First-principles data

[ωB97M-V//r2SCAN+rVV10] amorphous SiO2 (4.1 OH/nm²), etch step (*O)3Si(OH) + SF4(g) → (*O)3SiF + SF3(OH)(g) (SF4 replacing OH), at a site where one Si atom starts bonded to O at 1.59, O at 1.61, O at 1.64, O at 1.65 Å, 1.45 nm² cell (remark: r2SCAN+rVV10 missed its lab check on barriers; one patch of a glass that a learned potential made; one site of one small amorphous model; the surface is metastable, as it has a lower form): activation barrier relative to the adsorbed state = 1.18 eV, apparent activation barrier relative to the separated reactants = 0.71 eV, reverse reaction barrier with the products still adsorbed = 1.31 eV
[r2SCAN+rVV10] silicon (100) surface, 2×1 dimer reconstruction, with one hydrogen atom on each dimer atom, reaction TiBr4 → TiBr3* + Br* (opening one of the surface's Si-Si bonds), 1.18 nm² cell (remark: this method missed its lab check on barriers): activation energy from the adsorbed state = 1.36 eV, ΔE_TS (vs. separated reactants) = 0.97 eV